Calculated properties

non-crystalline In–Ga–Zn oxide with [In]:[Ga]:[Zn] = 2:1:2, In atom (neighbours O at 2.17, 2.18, 2.18, 2.22, 2.22 and 2.43 Å; nearest metal In at 3.09 Å; 3.34 Å from the defect) at interstitial H (charge +1; as a hydroxyl; nearest metals Ga at 2.4 Å, Zn at 2.4 Å, Ga at 2.9 Å, Zn at 3.0 Å and In at 3.3 Å)
functional: LAK on r2SCAN geometries
remark: such values missed their lab check, which had only other elements; a learned potential made the glass; the sign means little, as η is near 1
¹¹⁵In NMR quadrupolar coupling parameter C_Q: 151 MHz
asymmetry parameter η of the electric field gradient tensor: 0.97

single Zr atom adsorbed on W(211)
functional: transition-state theory on RPBE with PBEsol's prefactor
remark: the same calculation in r2SCAN+rVV10 missed its lab check on barriers
hopping rate per path in the second easiest direction at 25 °C: 2.3e-32 s⁻¹
hopping rate per path in the second easiest direction at 100 °C: 1.8e-23 s⁻¹
hopping rate per path in the second easiest direction at 250 °C: 2.5e-13 s⁻¹
hopping rate per path in the second easiest direction at 400 °C: 1.1e-07 s⁻¹